{"formula": "MoH adsorbed on tetragonal MoSi2(110) with mixed Mo/Si termination", "xc": "rev-vdW-DF2", "shortest Mo–Si bond length between adsorbate and surface [angstrom]": 2.31, "shortest Mo(adsorbate)–Mo(surface) bond length [angstrom]": 2.55, "shortest H–Mo bond length between adsorbate and surface [angstrom]": 1.87, "Mo–H bond length in the adsorbate [angstrom]": 1.96}
{"formula": "MoCl3(ads) on Mo3Si(110) with Si termination and a precoverage of 17.7 Si/nm²", "case": "1.35 nm² cell", "xc": "rev-vdW-DF2", "remark": "the surface itself rearranges; an adsorbed state may be short-lived; the search may have missed a lower arrangement of the layer", "shortest Mo–Si bond length between adsorbate and surface [angstrom]": 2.46, "shortest Cl–Si bond length between adsorbate and surface [angstrom]": 2.20, "longest molybdenum-chlorine bond length in the adsorbate [angstrom]": 2.69}